1. orthorhombic ordered Hg0.5Zn0.5Te (space group Pmn21, No. 31): r2SCAN+rVV10 electron effective mass along [100] 0.055 m0, c-axis electron effective mass 0.068 m0, electron effective mass along the b axis 0.069 m0
2. triclinic C15H15Br2Cu2N3O3 (space group P-1, No. 2): r2SCAN+rVV10 electron effective mass m* along a direction tilted 25° from the reciprocal axis a* 5.3 m0, electron m* at 5° relative to [110] 12 m0
3. monoclinic Cl8CuMg3 (space group C2/m, No. 12): r2SCAN+rVV10 electron effective mass along the b axis 48 m0
4. monoclinic Fe7Mg2O12 (space group C2/c, No. 15): r2SCAN+U electron effective mass along the b axis 5.6 m0, electron m* at 8° relative to [10−1] 9.4 m0, electron m* at 19° relative to [101] 13 m0
5. monoclinic Fe2O8Sr3Y (space group Cm, No. 8): r2SCAN+U electron effective mass along the b axis 0.16 m0, c-axis electron effective mass 0.46 m0
6. AsCl3 (space group P212121): r2SCAN+rVV10 electron effective mass along the b axis 0.74 m0, electron effective mass along [100] 1.2 m0, c-axis electron effective mass 4.5 m0
7. rhombohedral C12H24N3O12Sm (space group R3, No. 146): r2SCAN+rVV10 m_e* in the ab plane 15 m0, c-axis electron effective mass 5.7 m0
8. double perovskite O6ReSr2Y: DFT-r2SCAN electron effective mass along a direction 3° from the reciprocal axis c* 1.0 m0, electron effective mass along the b axis 1.8 m0, m_e* at 3° from a 1.8 m0
9. rhombohedral BrCsF2 (space group R-3m, No. 166): DFT-r2SCAN m_e* in the ab plane 1.8 m0, c-axis electron effective mass 1.0 m0
10. rhombohedral perovskite AlO3Pr: DFT-r2SCAN m_e* in the ab plane 0.70 m0, c-axis electron effective mass 0.73 m0
11. orthorhombic AlBiCaO4 (space group Cmcm, No. 63): DFT-r2SCAN c-axis electron effective mass 0.69 m0, electron effective mass along the b axis 0.77 m0, electron effective mass along [100] 2.2 m0
12. monoclinic Co2LiO4 (space group P2/m, No. 10): r2SCAN+U electron effective mass along the b axis 2.1 m0, m_e* at 13° from a 5.3 m0, electron effective mass along a direction 13° from the reciprocal axis c* 19 m0
13. orthorhombic F4H2Mn (space group Fddd, No. 70): r2SCAN+U electron effective mass along [100] 0.51 m0, electron effective mass along the b axis 0.53 m0, c-axis electron effective mass 0.57 m0
14. monoclinic Li2MgO4Pd (space group P2/m, No. 10): DFT-r2SCAN electron effective mass along the b axis 1.1 m0, electron effective mass in a direction tilted 5 degrees from the c axis 1.4 m0, electron effective mass m* along a direction tilted 5° from the reciprocal axis a* 2.0 m0
15. triclinic C14H13N3O7 (space group P-1, No. 2): r2SCAN+rVV10 electron effective mass m* along a direction tilted 5° from the reciprocal axis a* 11 m0, electron m* at 5° relative to [011] 26 m0
16. rhombohedral Br4Cs6O (space group R-3c, No. 167): r2SCAN+rVV10 m_e* in the ab plane 0.39 m0, c-axis electron effective mass 0.41 m0
17. tetragonal Bi2OSr4 (space group I4mm, No. 107): r2SCAN+rVV10 m_e* in the ab plane 0.19 m0, c-axis electron effective mass 0.91 m0
18. orthorhombic ordered ZrBr1.5Cl0.5 (space group Pmn21, No. 31): r2SCAN+rVV10 electron effective mass along [100] 0.35 m0, electron effective mass along the b axis 16 m0, c-axis electron effective mass 19 m0
19. monoclinic C13H17BrClNO2 (space group P21, No. 4): r2SCAN+rVV10 electron effective mass in a direction tilted 14 degrees from the c axis 2.4 m0, electron effective mass along the b axis 3.8 m0, electron effective mass m* along a direction tilted 14° from the reciprocal axis a* 7.1 m0
20. monoclinic CNaO3Tl (space group C2/m, No. 12): DFT-r2SCAN electron effective mass along a direction 15° from the reciprocal axis c* 0.23 m0, electron effective mass along the b axis 0.60 m0, m_e* at 15° from a 1.9 m0
21. monoclinic O9P2Sn4 (space group P21/c, No. 14): DFT-r2SCAN electron effective mass in a direction tilted 5 degrees from the c axis 1.0 m0, electron effective mass along the b axis 2.1 m0, electron effective mass m* along a direction tilted 5° from the reciprocal axis a* 3.2 m0
22. orthorhombic F5NaS (space group Pnma, No. 62): DFT-r2SCAN electron effective mass along the b axis 4.1 m0, electron effective mass along [100] 8.7 m0, c-axis electron effective mass 14 m0
23. trigonal AgF6SnTl (space group P312, No. 149): DFT-r2SCAN m_e* in the ab plane 0.66 m0, c-axis electron effective mass 0.77 m0
24. tetragonal F10Tl4Zn3 (space group I4/mmm, No. 139): DFT-r2SCAN m_e* in the ab plane 0.56 m0, c-axis electron effective mass 2.6 m0